Calculated properties

When the Zn–Ge complex (Zn_Si–Ge_Si) in Si (charge 0, spin 1, about Cs symmetry, nucleus: Zn with 3 Si at 2.33 to 2.44 Å and 1 Ge at 2.50 Å, part of the defect, 2.5 Å from the atom with the most spin) is calculated with r²SCAN on HSE06 geometries (remark: the ground state is unsure; the isotropic part lacks core polarization), the isotropic part of the zinc-67 hyperfine coupling is -13.2 MHz and the ⁶⁷Zn anisotropic hyperfine constant b (A∥ = a + 2b) is -4.37 MHz.

When the reaction Si-C + H2O → Si-OH + H-C of one molecule with one Si-C bond in amorphous Si₄₆N₃₂C₂₆H₂₈ (SiCN:H, [H] = 21 at.%) (at a single typical bond 2.08 Å long, where the attacked Si has 1 Si–H, 1 Si–N and 2 Si–C bonds and the leaving C has 1 C–H and 3 C–Si bonds, the reacting one at 93°, 120° and 138° to the others) is calculated with r²SCAN on r²SCAN+rVV10 geometries (remark: the same calculation in r2SCAN+rVV10 missed its lab check on reaction energies; the glass is a bond-switching model; other bonds change too; this glass's gap and easiest reactions may be those of defects), the ΔEr with respect to the isolated gas molecule and the empty glass host (exothermic if < 0) is -0.96 eV.

We ran transition-state theory on r²SCAN+rVV10 on the reaction MoCl5 → MoCl4* + Cl* at a full inhibitor layer of pyridine (bound by pyridine → C5H4N* + ½ H2; 4.7 per nm²) on clean copper (111) surface (1.48 nm² surface unit cell, gas-phase pressure of 10 Pa) (remark: not checked against measurements; a product has no bond to the surface, and might desorb; each molecule is taken to wait as the bound ion; from a constrained structure, not a true saddle; the inhibitors move aside, over an unknown barrier; the top may be a constrained point on the way into the layer; with estimated vibrations) and found that its log10(k_rev/s⁻¹) at 400 °C is 9.1.

When the reaction O-SiMe2(NMe2)* + O3 → O-SiMe2(NMeCH2-OOOH)* (oxidant's insertion; following O-H* + SiMe2(NMe2)2 → O-SiMe2(NMe2)* + HNMe2; the grafted Si is bonded to one O of the surface) on SiO₂(101) surface (α-cristobalite) bearing 4.9 OH/nm² as single silanols (slab model with a 1.63 nm² lateral cell) is calculated with r²SCAN+rVV10, the d(C–O) at the TS (bond formed) is 3.60 Å, the d(H–O) at the TS (bond formed) is 1.39 Å, the d(C–H) at the TS (bond cleaved) is 1.23 Å and the lower bound on the magnitude of the imaginary frequency at the transition state is 235 cm^-1.

When O on C's site in C in Fd-3m is calculated with r²SCAN with HSE06 band edges, the highest stable charge state is 2 e.

We ran transition-state theory with Eckart tunneling on ωB97M-V//ωB97X-D3(BJ) on the gas-phase ligand exchange Ru(C2H5)Cp(CO)2 + Al(CH3)2Cl → RuCpCl(CO)2 + Al(C2H5)(CH3)2 (remark: not checked against measurements) and found that its log10 P_rxn (per collision, T = 100 °C, high-pressure limit) is -22.2, its log10 P_rxn (per collision, T = 200 °C, high-pressure limit) is -18.9, its log10 P_rxn (per collision, T = 300 °C, high-pressure limit) is -16.7 and its log10 P_rxn (per collision, T = 400 °C, high-pressure limit) is -15.1.

We ran hybrid DFT (HSE06) on an O self-interstitial in baddeleyite-type HfO₂ (spin state with total moment 0 μB for defect charge 0 and 1 μB for defect charge -1) (remark: a lower electronic state was found; one charge is never the lowest (negative U); the carrier changes its orbital on the way; one vibration describes it poorly; the host also self-traps holes; from an extrapolated curve; such barriers missed their lab check, and real ones can be far lower) and found that its activation barrier for capture of a hole at charge -1, Marcus model is 0.02 eV.

When a Cl atom (bonded to 3 Co of the surface) of reacted ClF3 (split into Cl (on Co) and 3 × F (on Co)) on bare Co(0001) (coverage 1.19 per nm²) is calculated with PBEsol ΔSCF on r²SCAN+rVV10 geometries (remark: its lab check passed, but had no case like this; other products may be lower), the Fermi-referenced Cl 2p3/2 XPS binding energy calibrated to a single measured peak is 198.64 eV.

When gaseous Cu(NH2)(acac) (name: (acetylacetonato)(amido)copper) is calculated with PBE0-D3(BJ)//ωB97X-D3(BJ) (remark: not checked against measurements; a ground state's spin is unsure), the AIE is 7.80 eV.

When Cu_Ni at the Σ5(310)[001] STGB in NiAl (CsCl structure) (solute concentration per unit boundary area: 3.86 nm⁻²) is calculated with LAK + Landauer transport (remark: the same calculation in r2SCAN missed its lab check on pure metals' clean boundaries; may not be converged), the ΔRA relative to the clean boundary is 0.029 fΩ m², the area-specific resistance is 0.624 fΩ m², the electron reflection coefficient R (mean) is 38.4 % and the specific Landauer conductance (per unit area) is 0.6151 ×10¹⁵ S/m².

We ran ωB97M-V//ωB97X-D3(BJ) on the gas-phase EI fragmentation HNSi + e⁻ → [NH]⁺ + Si + 2e⁻ (parent molecule: iminosilylene) (remark: not checked against measurements; a ground state's spin is unsure) and found that its thermodynamic threshold (T = 0 K) is 20.04 eV.

We ran ωB97X-D3(BJ) on CuCl + SiH₂Cl₂ → Cu(SiHCl₂) + HCl (silylation, gas phase) and found that its interatomic distance R(Cu-Si) of the newly created bond in the first product is 2.24 Å, its Mayer bond order of the new Cu-Si bond in the first product is 1.05, its Hirshfeld charge of Cu in the first product is 0.28 e, its r_H–Cl (new bond in product 2) is 1.28 Å and its MBO of the newly formed H–Cl bond in product 2 is 0.99.